Q: What does GLLB-SC give for Bi4MgS7 (C2/m)?
A: The computed excess of the least direct gap over the band gap in GLLB-SC is 0.00 eV.

Task: estimate the GLLB-SC result for SrBi2O6 (P-31m).
Answer: computed excess of the least direct gap over the band gap in GLLB-SC 0.10 eV

Q: What does GLLB-SC give for PbSnI6 (P-3m1)?
A: The computed excess of the least direct gap over the band gap in GLLB-SC is 0.01 eV.

Task: estimate the GLLB-SC result for BiAl(BO3)2 (C2).
Answer: computed excess of the least direct gap over the band gap in GLLB-SC 0.55 eV